Computed values

Task: estimate the r²SCAN result for a neutral tin-on-aluminum antisite (SnAl) in BaAl$_2$Sn$_2$ (space group I4/mmm) (relative to the pure elements, supercell of 25 atoms) (remark: doubtful: it includes the strain energy of another functional's geometry).
Answer: formation energy 0.6 eV

Q: What does GGA-PBEsol give for a neutral Ga-on-In antisite in InGaAlSb3 (space group Cm) (36-atom cell, from the pure elements)?
A: The formation energy is 0.0 eV.

Q: What does SevenNet-l3i5 (machine-learned potential) give for the neutral tellurium vacancy (VTe) in Pt$_2$BiTe$_3$ (space group P-3m1) (relative to the pure elements, supercell of 36 atoms)?
A: The formation energy is 1.5 eV.

Task: estimate the HSE06 result for a neutral selenium-on-tellurium antisite (SeTe) (site 1 of 2) in Zn$_8$S$_3$Se$_3$Te$_2$ (space group P3m1) (relative to the pure elements, supercell of 48 atoms) (remark: doubtful: it includes the strain energy of another functional's geometry).
Answer: formation energy -0.9 eV